DFT results

optB88-vdW//rev-vdW-DF2 gives the CH$_{3}$CH$_{2}$O adsorbate on Rh(111) with an existing adlayer of 1.9 C5H4Me per nm² (1.57 nm² cell) (remark: the same calculation in rev-vdW-DF2 missed its lab check on clean surfaces; the clean surface's cell may differ in width) a change in adsorption energy relative to the clean surface (positive = weaker binding) of 0.13 eV.

optB88-vdW//rev-vdW-DF2 gives atomic H adsorbed on Al/Sc-terminated Al3Sc(111) precovered with 2.5 Me-amd per nm² (2.03 nm² cell, Me-amd: N,N'-dimethylacetamidinate) (remark: the same calculation in rev-vdW-DF2 missed its lab check on clean surfaces; the clean surface's cell may differ in width) a change in adsorption energy relative to the clean surface (positive = weaker binding) of 0.06 eV.

r2SCAN+rVV10//rev-vdW-DF2 gives HCl adsorbed on Si-terminated MnP-structured RhSi(011) (b < a < c) precovered with 8.8 Cl nm⁻² (1.58 nm² cell) (remark: the same calculation in rev-vdW-DF2 missed its lab check on clean surfaces; it binds differently on the clean surface) a change in adsorption energy relative to the clean surface (positive = weaker binding) of 0.08 eV.

optB88-vdW//rev-vdW-DF2 predicts that NH$_{3}$ on the (321) surface of molybdenum precovered with 1.2 C$_{6}$H$_{6}$ species per nm² (1.67 nm² cell) (remark: the same calculation in rev-vdW-DF2 missed its lab check on clean surfaces; the clean surface's cell may differ in width) has a change in adsorption energy relative to the clean surface (positive = weaker binding) of 0.09 eV.

r2SCAN+rVV10//rev-vdW-DF2 predicts that SiHI$_{2}$ adsorbate on delta-Ni$_{2}$Si(100) indexed with b < a < c, Ni termination, precovered with CO at 5.7 nm⁻² (1.05 nm² cell) (remark: the same calculation in rev-vdW-DF2 missed its lab check on clean surfaces; the layer rearranges into a higher form than its reference, and a lower one may exist; an adsorbed state may be short-lived) has a change in adsorption energy relative to the clean surface (positive = weaker binding) of 0.95 eV.

optB88-vdW//rev-vdW-DF2 predicts that Ru(dmpd)2 adsorbed on Ru(10-15) precovered with 11.8 H per nm² (1.69 nm² cell, dmpd: 2,4-dimethylpentadienyl) (remark: the same calculation in rev-vdW-DF2 missed its lab check on clean surfaces; an adsorbed state may be short-lived; it binds differently on the clean surface) has a change in adsorption energy relative to the clean surface (positive = weaker binding) of 2.37 eV.

rev-vdW-DF2 predicts that SiH$_{2}$Cl$_{2}$ adsorbate on CoSi$_{2}$(111) (Si termination) precovered with acetylacetonate at 3.4 nm⁻² (1.49 nm² cell, acac: acetylacetonate) (remark: this method missed its lab check on clean surfaces; the surface itself rearranges; the layer rearranges into a lower form than its reference; an adsorbed state may be short-lived; the layer has a lower arrangement that the search missed; the clean surface's cell may differ in width) has a change in adsorption energy relative to the clean surface (positive = weaker binding) of 0.11 eV.

rev-vdW-DF2 predicts that H$_{2}$O$_{2}$(ads) on Ir(111) with an initial acetylacetonate coverage of 3.1 per nm² (1.61 nm² cell, acac: acetylacetonate) (remark: this method missed its lab check on clean surfaces; the layer has a lower arrangement that the search missed; the search may have missed a lower arrangement of the layer; the clean surface's cell may differ in width; it binds differently on the clean surface) has a change in adsorption energy relative to the clean surface (positive = weaker binding) of 0.21 eV.

RPBE//rev-vdW-DF2 gives Al(N(CH3)2)3 adsorbed on Al-terminated RuAl(100) precovered with 1.9 dmbd per nm² (1.61 nm² cell, dmbd: 2,3-dimethylbutadiene) (remark: the same calculation in rev-vdW-DF2 missed its lab check on clean surfaces; it binds differently on the clean surface) a change in adsorption energy relative to the clean surface (positive = weaker binding) of 1.57 eV.

rev-vdW-DF2 predicts that Ni(dmap)2 adsorbed on Al/Ni-terminated NiAl(110) precovered with 1.8 dmap per nm² (1.64 nm² cell, dmap: 1-dimethylamino-2-propoxide) (remark: this method missed its lab check on clean surfaces; the search may have missed a lower arrangement of the layer; the clean surface was searched harder than the layer; it binds differently on the clean surface) has a change in adsorption energy relative to the clean surface (positive = weaker binding) of 1.28 eV.

r2SCAN+rVV10//rev-vdW-DF2 predicts that TiI4 adsorbed on the CH3CH(CH2)CH3-precovered Al-terminated Al3Ti(110) surface (3.6 CH3CH(CH2)CH3/nm²) (1.4 nm² cell) (remark: the same calculation in rev-vdW-DF2 missed its lab check on clean surfaces; it may split as it lands; may include the slab's own magnetism; it binds differently on the clean surface) has a change in adsorption energy relative to the clean surface (positive = weaker binding) of 1.86 eV.

r2SCAN+rVV10//rev-vdW-DF2 predicts that Ni(iPr-dad)2 adsorbed on Ni/Si-terminated NiSi(111) precovered with 2.6 Si per nm² (1.54 nm² cell, iPr-dad: 1,4-diisopropyl-1,4-diazabutadiene) (remark: the same calculation in rev-vdW-DF2 missed its lab check on clean surfaces; it binds differently on the clean surface) has a change in adsorption energy relative to the clean surface (positive = weaker binding) of 0.29 eV.

optB88-vdW//rev-vdW-DF2 gives SiH$_{3}$CH$_{3}$ adsorbed on Co/Si-terminated CoSi(100) precovered with 1.3 iPr-amd per nm² (1.56 nm² cell, iPr-amd: N,N'-diisopropylacetamidinate) (remark: the same calculation in rev-vdW-DF2 missed its lab check on clean surfaces; it may split as it lands; the clean surface's cell may differ in width) a change in adsorption energy relative to the clean surface (positive = weaker binding) of 0.04 eV.

optB88-vdW//rev-vdW-DF2 gives SiCl$_{4}$ on the Si-terminated (112) surface of tetragonal MoSi$_{2}$ bearing 1.8 C$_{6}$H$_{6}$ species per nm² (1.65 nm² cell) (remark: the same calculation in rev-vdW-DF2 missed its lab check on clean surfaces; the clean surface's cell may differ in width) a change in adsorption energy relative to the clean surface (positive = weaker binding) of -0.20 eV.

rev-vdW-DF2 predicts that AlH3(N(CH3)3) adsorbed on Al-terminated Al3Ta(110) precovered with 8.6 CH3O per nm² (1.4 nm² cell) (remark: this method missed its lab check on clean surfaces; an adsorbed state may be short-lived; it may split as it lands; the layer has a lower arrangement that the search missed; it binds differently on the clean surface) has a change in adsorption energy relative to the clean surface (positive = weaker binding) of 1.26 eV.

rev-vdW-DF2 predicts that PtF$_{6}$ adsorbed on Si-terminated PtSi(011) (axes b < a < c) with 17.7 Pt per nm² adsorbed beforehand (1.58 nm² cell) (remark: this method missed its lab check on clean surfaces; an adsorbed state may be short-lived; it may split as it lands) has a change in adsorption energy relative to the clean surface (positive = weaker binding) of 2.70 eV.